Simulation summary

| Crystal | Space group | Theory | Average volume per atom [Å^3/atom] |
|---|---|---|---|
| rhombohedral Sr2BN2Br | R-3m, No. 166 | DFT (PBEsol) | 21.1 |